Hf2Ga3/Si (111) interface | r2SCAN with HSE06 band edges (remark: this method failed its lab check) | electron Schottky barrier 0.38 eV | hole Schottky barrier 0.74 eV